Formula, Space group, System, Theory, Remark, Ballistic-limit G/W [G₀/nm], Ballistic Landauer conductance per cross-sectional area G/A [×10¹⁵ S/m²], Ballistic conductance per unit area normalised by its bulk value, σ/σ_bulk in the constant relaxation time approximation with τ = τ_bulk
Si2Ta, P6_222, "substrate-free layer, 0.87 nm thick, parallel to the (0001) plane, 4 atomic layers, 300 K, current along [11-20]", PBEsol on rescaled r2SCAN geometries, not checked against measurements, 6.45, 0.573, 1.53, 1.30